Calculations on a Zn atom (with a share of the trapped electrons; neighbours O at 1.98, 2.05 and 2.07 Å; nearest metal In at 2.57 Å; 2.03 Å from the defect) at an O vacancy (charge 0; the missing O was bonded to 3 In and 1 Zn; nearest metals In at 1.7 Å, Zn at 2.0 Å, In at 2.5 Å, In at 2.9 Å and In at 2.9 Å) in a-InGaZnO4 at a low density of 5.53 g/cm³ with r2SCAN ΔSCF (remark: not checked against measurements; a learned potential made the glass) yield a Zn 2p chemical shift in binding energy, referenced to the average of all Zn sites in the defect-free film of 0.07 eV.